DFT results

HSE06 predicts that K2CoO3 (Cmcm) has a theoretical electronic band gap of 2.37 eV. r2SCAN+rVV10 predicts that BBiCrPTe6 (#29) has a magnetic moment of 0.00 Bohr magnetons per atom. r2SCAN+U gives Mo19O49 (P1) an atomic volume of 17.7 Å3/atom. r2SCAN+U gives F4ORhV (#14) an atomic volume of 11.9 Å3/atom. r2SCAN+rVV10 gives HgGe2Bi2 (P-3m1) an E_f of 0.20 eV per atom. r2SCAN+rVV10 gives the (231) surface of CsAsTe (I-4) (remark: perhaps lowered by a distortion) a surface energy σ of 0.20 J m-2. r2SCAN+DMFT at 600 K with a fixed double counting, paramagnetic predicts that Cr2Ga4Lu (#139) (double counting: fixed, bands: r2scan, kelvin: 600) has a PM-state E_gap (DMFT) of 0.0 eV, a m*/m_DFT from DMFT of 1.46, a coefficient of the T-linear electronic heat capacity per formula unit in DMFT of 15.0 mJ/(mol K²), a max. long-lived local moment mz (DMFT, PM phase) of 0.46 μB and a maximum DMFT instantaneous local moment √⟨m_z²⟩ of 2.03 μB. r²SCAN gives the (2 1 0) face of Fe8Nb3Zr (#115) a surface energy σ of 2.69 J m-2. AFQMC on cohesion (with the RPA's size correction) gives Li2BeGeO4 (Pc) an AFQMC cohesive energy of 5.16 eV per atom and a relative correlation contribution to the cohesive energy of 32 %. r²SCAN predicts that the (1 0 3) face of AuGa3PtZn (#129) has a surface energy σ of 0.94 J m-2. r2SCAN+rVV10 gives AsNbS5 (#5) a magnetic moment of 0.00 Bohr magnetons per atom. r²SCAN gives B2NTi4 (#164) an E_f of -1.04 eV per atom. r²SCAN predicts that Bi2TeSe5 (P-1) has a density ρ of 6.41 g/cm^3, an energy relative to the most stable decomposition products of 14 meV/atom and an energy of cohesion of 2.69 eV per atom. When ZrTiO4 (Pbcn) is measured, the formation enthalpy is -2024.1 kJ/mol (298 K). r2SCAN+U predicts that ordered Zr0.5Ti0.5O2 (#5) has an E_f of -3.52 eV per atom. r²SCAN predicts that Cu3O6Y (#15) has a density ρ of 5.47 g/cm^3, an energy relative to the most stable decomposition products of 74 meV/atom and an energy of cohesion of 4.71 eV per atom. r2SCAN+rVV10 predicts that WAs (Pnma) has an atomic volume of 16.2 Å3/atom.